Computed values

GeSO3 (P2_1/m); GGA-PBEsol; mean Ge-site bond distance (CN = 9): 2.772 Å